Simulation summary

Compound & Symmetry & Case & Functional & Remark & Result \\
\hline
AgS2 & P2/c & neutral Ag vacancy (site 1 of 2), 24-atom cell & DFT (r2SCAN) & - & average outward relaxation of the first-neighbor shell around the defect -0.104 angstrom; maximum change in position of a host atom 0.315 angstrom \\
MgMnAu$_{2}$ & No. 123 & (110) surface plane, film 4.5 angstroms in thickness & BLYP & - & net magnetic moment μ 1.1 Bohr magnetons per atom \\
Ru$_{3}$Pt$_{2}$Ag & No. 8 & (010) surface plane, film 6.8 angstroms in thickness & DFT (r2SCAN) & - & electronic DOS in a window of about ±0.2 eV centered on the Fermi energy 1.339 states/eV per atom \\
ZnHg$_{2}$Se$_{3}$ & No. 1 & - & rev-vdW-DF2 & - & cell volume per atom 25 Å3/atom \\
ScZn$_{2}$ & No. 191 & - & DFT (PBEsol) & without LO-TO splitting & highest phonon wavenumber at q = 0 (without LO–TO splitting) 227 cm-1 \\
NbRuCo & No. 194 & (11-20) surface plane, film 8.4 angstroms in thickness & DFT (r2SCAN) & - & average nearest-neighbor distance ⟨d$_{NN}$⟩ 2.457 angstrom; film thickness (nucleus to nucleus) 6.272 angstrom; shortest interatomic distance d$_{min}$ 2.362 angstrom \\
VCrGe$_{2}$O$_{8}$ & No. 44 & - & MACE-MPA-0 (machine-learned potential) & - & transverse wave speed c$_{T}$ in a polycrystalline solid 4.417 km s⁻¹; Debye temperature from elastic constants 678.8 K \\
BaCdOSe & P63mc & - & AM05 & - & computed largest E$_{g}$ near the Fermi energy 1.603 eV; computed highest occupied to lowest unoccupied eigenvalue gap 1.603 eV \\
Sc$_{4}$InN$_{3}$ & No. 194 & - & DFT (r2SCAN) & - & electronic DOS in a window of about ±0.4 eV centered on the Fermi energy 0.248 states/eV per atom \\
Ga$_{5}$Al$_{2}$As$_{4}$Sb$_{3}$ & No. 1 & V$_{\mathrm{As}}^{0}$ center (site 2 of 4), 42-atom supercell & DFT (r2SCAN) & - & average outward relaxation of the first-neighbor shell around the defect -0.198 angstrom; maximum change in position of a host atom 0.704 angstrom \\
Rb2K2RhO4 & C2/m & Fe substituting for Rh, 1 in 4 & DFT (PBEsol) & doubtful & computed largest E$_{g}$ near the Fermi energy 0.261 eV \\
Ta$_{4}$Pt & No. 87 & (100) surface plane, film 10.6 angstroms in thickness & DFT (PBEsol) & - & computed band gap 0.0 eV \\